{"formula": "LiNbO3", "sg": "#161", "case": "LiNbO3 structure, sheared on the (0001) plane in the [2-1-10] direction, all other stresses zero", "xc": "r2SCAN", "interatomic distance of the most elongated Nb-O neighbor pair at 0% applied shear strain [Å]": 2.135, "interatomic distance of the most elongated Nb-O neighbor pair at 1.4% applied shear strain [Å]": 2.165, "interatomic distance of the most elongated Nb-O neighbor pair at 3.5% applied shear strain [Å]": 2.211, "interatomic distance of the most elongated Nb-O neighbor pair at 7% applied shear strain [Å]": 2.295, "interatomic distance of the most elongated Nb-O neighbor pair at 10.5% applied shear strain [Å]": 2.394, "interatomic distance of the most elongated Nb-O neighbor pair at 12.2% applied shear strain [Å]": 2.449}